PET-MAD-S 1.6 (machine-learned potential) predicts that monoclinic AgAuK2Rb2Sb2 in Pm has a min. optical phonon freq. at Γ (imag. as negative) of 29.24 1/cm.
AM05 predicts that tetragonal LaPd6Zr in P4/mmm has a mean density of states in a window of roughly ±0.2 eV centred on E_F of 0.184 states/eV per atom.
r2SCAN-L predicts that tetragonal Hf4RhZr in P4/mmm has a formation energy of -0.28 eV/atom.
PET-OMat-S (machine-learned potential) predicts that tetragonal InMg4Pt3 in P4/mmm has a cell volume per atom of 17.3 Å3/atom.
HSE06 hybrid DFT gives rhombohedral In2LuMgPd4 in R-3m a mean density of states in a window of roughly ±0.2 eV centred on E_F of 0.283 states/eV per atom.
r2SCAN meta-GGA predicts that Sn2GeTe3 in Immm (remark: doubtful: the gap is so narrow that the bands may be crossed or inverted) has a computed minimum direct energy gap of 0.076 eV.
DFT (PBEsol) predicts that vacancy-ordered double perovskite rubidium hexachloroplatinate in Fm-3m (-0.5% isotropic strain within the (001) plane) has a computed E_g of 1.76 eV.
DFT-LDA gives monoclinic C12H32N2S9 in C2 (remark: doubtful) an electron effective mass of 5.03 m_0.